Computed values

Calculations on the (0001) surface of Y5Sn3 (space group P63/mcm) with r²SCAN yield a work function Φ of 2.6 eV.
With r²SCAN, we obtain for the Ta2CCl(0001) surface (space group R-3m) a work function Φ of 3.6 eV.
Calculations on the Pt4Ho5(001) surface (space group Pnma) with r²SCAN yield a work function Φ of 3.0 eV.
With r²SCAN, we obtain for the ZrSb2(111) surface (space group P4/nmm) a work function Φ of 4.4 eV.